Simulation summary

formula, space group, case, theory, remark, work function Φ [eV]
Ga3NAsSb, Imm2, "(010) surface, 5.9 Å film", DFT (r2SCAN), doubtful, 4.34
SnTe₅, P2/m, "(100)-oriented surface, 21.9 Å thick film", DFT (LDA), -, 5.32
Co₂CaSi₂, -, "(100) slab, ≈10 Å thick, Co → Ni substitution at the outermost Co sites", DFT (LDA), -, 3.91
Mo₂TiS₅Se, -, "As-on-S substitution (site 1 of 5) in a sheet, 1/15 substitution", WC, doubtful, 6.04
InMgCa, Pnma, "(001)-oriented surface, 17.5 Å thick film", AM05, -, 2.36
AuPt₅Ca₆, Immm, "(001)-oriented surface, 7.3 Å thick film", HISS, doubtful, 3.11
BaInTeO6, P312, "(11-20) surface, 8.2 Å film", HISS, -, 8.08
PdNbTa, P4/nmm, "(100)-oriented surface, 6.5 Å thick film", WC, -, 3.60
SnNi₃, I4/mmm, "(100)-oriented surface, 3.8 Å thick film", hybrid DFT (HSE06), -, 4.60
Cu₂PSe₄, I4̄2m, "(101)-oriented surface, 4.8 Å thick film", DFT (LDA), -, 5.45
Ni₂ScB₂C, I4/mmm, "(100)-oriented surface, 10.0 Å thick film", DFT (PBEsol), -, 4.55
AuAgIn4, P4/mmm, "(101) surface, 3.8 Å film", hybrid DFT (HSE06), -, 3.98
RhLa₂, -, "(112̄0) slab, ≈8 Å thick, La → Ce substitution at the outermost La sites", DFT (PBEsol), -, 3.14
AlMg₂Ca₃, -, "(110) slab, ≈11 Å thick, Ca → La substitution at the outermost Ca sites", SCAN+rVV10, -, 3.17
TaWMoSi6, I4mm, "(110) surface, 9.1 Å film", MS-B86bl, -, 4.10
HfPdSi, P21/m, "(010) surface, 7.8 Å film", r²SCAN+D3(BJ), -, 4.42